DFT results

Si4C3Ge [I-42m], +0.8% uniaxial strain along [001] / LDA / energy relative to the unstrained cell: 0.466 meV/atom / uniaxial stress, positive in tension: 1.816 GPa
YLa2Mg [P4mm], +1.6% biaxial strain in the (001) plane, other dimensions held / PBEsol / lowest optical phonon at the zone centre (negative if imaginary): 66.03 cm⁻¹
AlZn2SrSi [I4mm] / PBEsol / resistivity times mean free path, ρλ (in the basal plane): 17.12 10⁻¹⁶ Ω m² / resistivity times mean free path, ρλ (along c): 36.66 10⁻¹⁶ Ω m² / Poisson's ratio (Hill average): 0.203 / longitudinal speed of sound in a polycrystal: 5.283 km/s / transverse speed of sound in a polycrystal: 3.226 km/s / elastic Debye temperature: 395.7 K
CoTa4Si [I422] / r²SCAN / density: 14.30 g/cm³ / mean distance to the nearest neighbour: 2.578 Å / mean distance from Si to its 10 nearest neighbours: 2.597 Å / mean distance from Co to its 10 nearest neighbours: 2.597 Å
PbZn2AuCa [I4mm] / HSE06 (remark: without LO-TO splitting) / highest zone-center phonon: 145 cm-1
Ag4Ni4Ge [I4/mmm] / BLYP / theoretical band gap: 0.00 eV
SnNiLuLi [F-43m], -2% biaxial strain in the (001) plane / LDA / lowest optical phonon at the zone centre (negative if imaginary): 147.9 cm⁻¹
PbBaI [R-3m], +1% uniaxial strain along [11-20] / r2SCAN+D3(BJ) (remark: without LO-TO splitting) / highest zone-center phonon: 119 cm-1
BiLi2RbBrCl5 [P1] / PBEsol / transverse speed of sound in a polycrystal: 1.486 km/s / elastic Debye temperature: 159.1 K
CdPb2S2Se [Cm], +1% biaxial strain in the (001) plane / PBEsol / volume: 25.8 Å³/atom
Al2Ga2As3P [Cmm2] / PBEsol / formation energy: -0.39 eV/atom
TlAlK2I6 [R3] / PBEsol (remark: without LO-TO splitting) / highest zone-center phonon: 224 cm-1
Li2CsAs [R-3m] / AM05 / hole mass (harmonic mean over directions): 0.358 m_e
Sc4Se3STe2 [C2], +2% biaxial strain in the (010) plane / HSE03+SOC / theoretical smallest direct gap: 1.557 eV / energy relative to the unstrained cell: 7.860 meV/atom / mean in-plane stress, positive in tension: 2.308 GPa
GaCdZr4 [I422], -2% uniaxial strain along [110] / PBEsol / density of states within about 0.2 eV of the Fermi level: 1.122 states/eV per atom / energy relative to the unstrained cell: 2.689 meV/atom / uniaxial stress, positive in tension: -1.512 GPa
rock-salt magnesium selenide [Fm-3m] / r²SCAN / volume: 20.4 Å³/atom